Simulation summary

[RPBE on rescaled r2SCAN geometries] TiAl3 [I4/mmm], cleavage on the (001) plane, D022 structure, cut between atomic planes 2.14 Å apart, with Al outermost on one side and Ti and Al on the other (remark: not checked against measurements): relaxed W_sep (1×1 cell, total for the two surfaces) = 2.99 J m⁻², rigid W_sep (both faces together, unrelaxed) = 3.41 J m⁻², peak cohesive stress in unrelaxed cleavage, approximated by the stress at r2SCAN's peak-stress opening = 20.9 GPa
[HSE06-D3(BJ)//r2SCAN+rVV10] silicon (100)-(2×1) surface in which every dimer carries one OH group and one hydrogen atom (OH always on the same side of the row), reaction Si-H* + aniline → Si-NHPh* + H2, slab cell with a surface area of 1.18 nm² (remark: r2SCAN+rVV10 missed its lab check on barriers): barrier height measured from the adsorbed state = 1.85 eV, transition-state energy relative to the separated reactants = 1.01 eV
[r2SCAN with a full core hole] amorphous InGaZnO4 (cooled at 3 K/ps), O atom (neighbours Zn at 1.84 Å (which has 4 O), Ga at 1.88 Å (5 O), In at 2.14 Å (6 O); 2.32 Å from the defect) at an O vacancy (charge 0; the missing O was bonded to 1 In, 1 Ga and 2 Zn; nearest metals Ga at 1.6 Å, Zn at 1.9 Å, Zn at 2.5 Å, In at 2.5 Å and Ga at 3.5 Å) (remark: such values missed their lab check; a learned potential made the glass): O K-edge absorption onset shift relative to the same atom without the defect = -0.67 eV, O K-edge absorption centroid shift relative to the same atom without the defect = -0.39 eV
[RPBE + harmonic transition-state theory on rescaled r2SCAN geometries and vibrations] Rh [Fm-3m], B migration by the interstitial mechanism (remark: the same calculation in r2SCAN missed its lab check on diffusivities): log10 diffusivity (m²/s, T = 100 °C) = -34.4, log10 diffusivity (m²/s, T = 400 °C) = -22.0, log10 diffusivity (m²/s, T = 800 °C) = -16.2, effective activation energy of diffusivity, −kB d(ln D)/d(1/T), at 400 °C = 2.06 eV, log₁₀[D₀/(m² s⁻¹)] at 400 °C = -6.6
[DFT-HSE06] θ-aluminum(III) oxide [C2/m], N-for-O substitution complexed with a missing Al atom (NO–VAl), ground-state structure at each charge state q (remark: not checked against measurements): E(+/0) - E_VBM = 2.45 eV, linear pressure coefficient of ε(+1/0) − E_VBM = 5 meV/GPa, pressure coefficient of the (+1/0) transition level relative to the conduction band, as depth below the CBM = 40 meV/GPa
[ωB97M-V/SMD//B3LYP-D4] aqueous Si-O scission with F⁻ as the etching species (Si(OH)3-OSiF3 cluster for SiO2), 3 extra explicit H2O, [etchant] = 1 M, associative pathway (remark: this method missed its lab check): electronic energy ΔE of the prereaction complex referenced to the free reactants = -68.7 kJ/mol, ΔE‡_el (separated reactants → TS1, Si-F bond formation) = -55.5 kJ/mol, electronic energy of the adduct intermediate relative to the separated reactants = -86.8 kJ/mol, Eel(TS2, Si–O cleavage) − Eel(separated reactants) = -60.7 kJ/mol, electronic energy of the product complex relative to the isolated reactants = -86.3 kJ/mol
[CCSD(T)//ωB97X-D3(BJ)] gas-phase dissociative electron attachment e⁻ + BMe2(OSiH3) → BMe2⁻ + SiH3O (remark: not checked against measurements): thermodynamic threshold energy at 0 K = 6.32 eV
[RPBE//rev-vdW-DF2] Ta(CO)3* on Si-terminated TaSi2(10-12) (remark: the same calculation in rev-vdW-DF2 missed its lab check): ΔE_form (ref. Ta(s), CH4(g), H2O(g), H2(g)) = 4.93 eV